Computed values

monoclinic HfO2 [P21/c], Mg on Hf's site next to interstitial H by r2SCAN meta-GGA (remark: the host may rearrange around Mg_Hf–H_i(+1)) → E$_{bind}$ (positive means attraction) for Mg$_{Hf}$ (q = 0) + H$_{i}$ (q = +1) -> (Mg$_{Hf}$-H$_{i}$) (q = +1) 0.45 eV